First-principles data

r2SCAN meta-GGA predicts that CsRb2Br3F6 in C2/m has a mean electron effective mass of 1.17 electron masses.